Computed values

Calculations on an O atom (bonded to 3 Zr at 2.06 to 2.13 Å; 3.1 Å from the defect's centre; 5.5 Å into the amorphous Hf0.5Zr0.5O2 from the interface) at interstitial H (charge -2; spin moment 1 μB; 4.5 Å into the amorphous Hf0.5Zr0.5O2 from the interface) in a stack of amorphous Hf0.5Zr0.5O2 film on amorphous SiO2 with PBEsol ΔSCF on HSE06 geometries (remark: atoms' shifts narrowly missed their lab check; one small model of the interface; the mean of any spin-split line; includes a wider rearrangement of the stack) yield a core-level O 1s binding-energy shift (relative to the same atom without the defect) of -0.09 eV. Calculations on a single vacancy adjacent to interstitial H in cubic diamond (carbon) (spin magnetic moments of 0 and 1 μB in charge states +1 and 0, respectively) with r2SCAN (remark: may be a broken-symmetry spin state) yield a mass-weighted displacement ΔQ between the charge states (+1/0) of 0.33 amu^½ Å and a largest displacement of an atom between the charge states (+1/0) of 0.05 Å.